Simulation summary

crystal; case; functional; remark; result
splitting of CH2C(C)CH* into CH2CC* and CH* on the RuAl(100) surface with aluminum as the outermost layer; -; harmonic transition-state theory on RPBE//rev-vdW-DF2; -; "log10 k_fwd (s⁻¹) at 200 °C 1.3; log10 k_fwd (s⁻¹) at 300 °C 3.5; log10 k_fwd (s⁻¹) at 400 °C 5.1; log10 of the reverse rate coefficient in s⁻¹ per surface site at 300 °C, for unit coverages of the reacting species 2.9"
surface reaction cyclo[CH(SiCl2)CHCHCHCH](ads) → cyclo[CH(SiCl)CHCHCHCH](ads) + Cl(ads) on ScSi(010) with Sc/Si termination (cell with c < a < b); -; harmonic transition-state theory on optB88-vdW//rev-vdW-DF2; "the same calculation in rev-vdW-DF2 missed its lab check on barriers; the program warned about an electronic state; the saddle is mainly another motion than the bond's breaking; further bonds break past the saddle"; "log10 k_fwd (s⁻¹) at 200 °C 7.8; log10 k_fwd (s⁻¹) at 300 °C 8.7; log10 k_fwd (s⁻¹) at 400 °C 9.2; log10 of the reverse rate coefficient in s⁻¹ per surface site at 300 °C, for unit coverages of the reacting species 10.4"
MoO2Br2(ads) → MoO2Br(ads) + Br(ads) on Mo(110) at a CH3 precoverage of 7.1 nm⁻²; surface cell area 1.12 nm²; harmonic transition-state theory on RPBE//rev-vdW-DF2; "only an estimate, as no saddle converged; may be too fast, as any rise to the separated fragments isn't counted"; "log10 k_fwd (s⁻¹) at 200 °C 6.9; log10 k_fwd (s⁻¹) at 300 °C 7.9; log10 k_fwd (s⁻¹) at 400 °C 8.5; log10 of the reactive sticking coefficient at 300 °C, neglecting site blocking by the layer -7.3"
reaction Al(EtCp)Cl* → Al(EtCp)* + Cl* on Al/Co-terminated CoAl(110); -; harmonic transition-state theory on optB88-vdW//rev-vdW-DF2; "the same calculation in rev-vdW-DF2 missed its lab check on barriers; the barrier may be too low, as DFT didn't follow the whole path"; "log10 k_fwd (s⁻¹) at 200 °C 2.6; log10 k_fwd (s⁻¹) at 300 °C 4.3; log10 k_fwd (s⁻¹) at 400 °C 5.5; log10 of the reverse rate coefficient in s⁻¹ per surface site at 300 °C, for unit coverages of the reacting species 4.9"
conversion of surface-bound H2O to surface-bound OH and one H adatom on Ru(10-15) with acac preadsorbed at an areal density of 1.8 nm⁻²; 1.69 nm² cell, acac: acetylacetonate; harmonic transition-state theory on r²SCAN+rVV10//rev-vdW-DF2; "the same calculation in rev-vdW-DF2 missed its lab check on clean surfaces' barriers; the barrier may be far too high, as the path may not begin at the reactant's lowest pose"; "log10 k_fwd (s⁻¹) at 200 °C 2.5; log10 k_fwd (s⁻¹) at 300 °C 4.4; log10 k_fwd (s⁻¹) at 400 °C 5.8; log10 of the reverse rate coefficient in s⁻¹ per surface site at 300 °C, for unit coverages of the reacting species -1.6"
the reaction Ti(cyclo[CCHCHCHCHCH])* → Ti* + cyclo[CCHCHCHCHCH]* on Si-terminated C54-TiSi2(111); -; harmonic transition-state theory on r²SCAN+rVV10//rev-vdW-DF2; "the same calculation in rev-vdW-DF2 missed its lab check on barriers; only an estimate, as no saddle converged"; "log10 k_fwd (s⁻¹) at 200 °C 2.5; log10 k_fwd (s⁻¹) at 300 °C 4.5; log10 k_fwd (s⁻¹) at 400 °C 5.8; log10 of the reverse rate coefficient in s⁻¹ per surface site at 300 °C, for unit coverages of the reacting species 11.5"
AlH(CH3)I* -> AlH(CH3)* + I* on γ-TiAl(110) with Al termination; -; harmonic transition-state theory on rev-vdW-DF2; this method missed its lab check on barriers; "log10 k_fwd (s⁻¹) at 200 °C 11.8; log10 k_fwd (s⁻¹) at 300 °C 11.9; log10 k_fwd (s⁻¹) at 400 °C 12.0; log10 of the reverse rate coefficient in s⁻¹ per surface site at 300 °C, for unit coverages of the reacting species 11.9; log10 of the reactive sticking coefficient at 300 °C 0.0"
reaction CuO(iPr-amd)* → Cu(iPr-amd)* + O* on Cu(111); iPr-amd: N,N'-diisopropylacetamidinate; harmonic transition-state theory on r²SCAN+rVV10//rev-vdW-DF2; "the same calculation in rev-vdW-DF2 missed its lab check on barriers; the saddle has no imaginary mode on a rigid slab"; "log10 k_fwd (s⁻¹) at 200 °C 4.4; log10 k_fwd (s⁻¹) at 300 °C 5.8; log10 k_fwd (s⁻¹) at 400 °C 6.9; log10 of the reverse rate coefficient in s⁻¹ per surface site at 300 °C, for unit coverages of the reacting species 10.3"